Task: estimate the MS2 result for ScCo₂ (Fd3̄m).
Answer: magnetic moment per atom 0.45 μ_B/atom

Q: What does PBE give for LaOs4Sb12 (Im-3)?
A: The magnetic moment per atom is 0.00 μ_B/atom.

Q: What does optB88-vdW give for Magnéli phase V₅O₉ (P1̄)?
A: The magnetic moment per atom is 0.50 μ_B/atom.

Experimentally, Co2TiAl (Fm-3m) has a saturation moment per atom of 0.177 μB (L2_1).
Task: estimate the PBEsol result for L21 Co₂TiAl.
Answer: magnetic moment per atom 0.24 μ_B/atom